First-principles data

Task: estimate the r2SCAN on HSE06 geometries result for the B_N-Al_B complex in hexagonal BN (at the measured lattice, charge +1, spin 1/2, about Cs symmetry, nucleus: B with 2 B at 1.59 to 1.60 Å, part of the defect and with the most spin).
Answer: ¹¹B nuclear quadrupole coupling eQV_zz/h -6.11 MHz and spin-up minus spin-down electron count in the atom's Voronoi cell 0.487 electrons